{"formula": "amorphous SiO2 bearing 4.1 fluorine atoms per square nanometer", "case": "surface O atom (bonded to Si, and to C of the adsorbate; 1.1 Å below the adsorbate-free surface's top heavy atom) beside reacted MeCHO (inserted into a surface Si-O bond), adsorbate coverage of 0.69 per nm²", "xc": "r2SCAN on r2SCAN+rVV10 geometries", "remark": "one small patch, and a learned potential made the glass; the surface is metastable, as it has a lower form; other products may be lower", "Bader effective charge of oxygen in the ground state [e]": -1.40, "q_Bader(O) with the core hole (hole charge included) [e]": -0.78}
{"formula": "α-alumina", "case": "fluorine-for-oxygen substitution next to the hydrogen interstitial, in the q = 0 charge state", "xc": "DFT (r2SCAN)", "Bader charge of one O atom 2.7 Å from the defect center [e]": -1.66, "Bader charge of one O atom 2.8 Å from the defect center [e]": -1.67, "average Bader charge of 3 O atoms 2.9 Å from the defect center [e]": -1.67, "Bader charge of one O atom 3.0 Å from the defect center [e]": -1.67, "Bader charge of one Al atom 3.3 Å from the defect center [e]": 2.51, "Bader charge of one Al atom 4.3 Å from the defect center [e]": 2.51}
{"formula": "hydroxylated m-HfO2(-111) slab with 2.3 singly coordinated and 2.3 bridge-bonded OH groups per nm² of surface", "case": "surface O atom (bonded to Hf, and to Hf of the adsorbate; accepting an H bond from O; level with the adsorbate-free surface's top heavy atom) beside the adsorbed product of the step O-Hf(C5H5)(NMe2)2* + H2O → O-Hf(C5H5)(NMe2)(OH)* + HNMe2 (earlier: HfCp(NMe2)3 binds at O-H and loses NMe2 as HNMe2), adsorbate coverage of 0.76 per nm²", "xc": "r2SCAN on r2SCAN+rVV10 geometries", "remark": "the product may have lower forms", "Bader effective charge of oxygen in the ground state [e]": -1.24, "q_Bader(O) with the core hole (hole charge included) [e]": -0.76}
{"formula": "hexagonal lanthanum oxide", "sg": "P-3m1, trigonal", "case": "vacant lanthanum site next to the hydrogen interstitial, charge -2, atom: O with 1 H at 0.97 Å and 3 La at 2.52 to 2.55 Å, 1.0 Å from the defect", "xc": "DFT (r2SCAN)", "ground-state partial charge on oxygen from Bader analysis [e]": -1.39, "Δq_Bader(O) relative to the pristine bulk [e]": -0.03}
{"formula": "amorphous InGaZnO4 with a surface OH density of 6.9 nm⁻²", "case": "surface O atom (bonded to Cl of the adsorbate; accepting an H bond from O; 1.5 Å above the adsorbate-free surface's top heavy atom) beside reacted ClF3 (split into ClF2O (with O from the slab, on In) and F (on In)), adsorbate coverage of 0.86 per nm²", "xc": "r2SCAN on r2SCAN+rVV10 geometries", "remark": "one small patch, and a learned potential made the glass; the surface is metastable, as it has a lower form; other products may be lower; less sure, as electrons probably drifted into a level that the hole pulls down", "q_Bader(O) with the core hole (hole charge included) [e]": -0.51}
{"formula": "clean (-111) face of ZrO2 in the monoclinic phase", "case": "O atom (bonded to C, and to Zr of the surface; accepting an H bond from O) of intact adsorbed acetylacetone (enol), adsorbate coverage of 0.75 per nm²", "xc": "r2SCAN on r2SCAN+rVV10 geometries", "remark": "at best metastable, as a reacted form is lower", "Bader effective charge of oxygen in the ground state [e]": -1.27, "q_Bader(O) with the core hole (hole charge included) [e]": -0.75, "Bader electron gain ΔN of the adsorbate in response to core ionization (overestimates the transferred charge)": 0.26}
{"formula": "rutile tin dioxide", "case": "nitrogen-for-oxygen substitution next to a vacant oxygen site, charge +1, atom: O with 3 Sn at 2.04 to 2.10 Å, 2.8 Å from the defect", "xc": "DFT (r2SCAN)", "ground-state partial charge on oxygen from Bader analysis [e]": -1.26, "Δq_Bader(O) relative to the pristine bulk [e]": 0.03}